crystal	symmetry	theory	Voigt–Reuss–Hill shear modulus [GPa]	Hill-averaged Young's modulus [GPa]	elastic stiffness c11 [GPa]	elastic stiffness c12 [GPa]	elastic stiffness c13 [GPa]	elastic stiffness c33 [GPa]
BaAgGaGe2	I-4m2	PET-MAD-S 1.6 (machine-learned potential)	25.35	65.87	81.69	37.10	44.88	75.80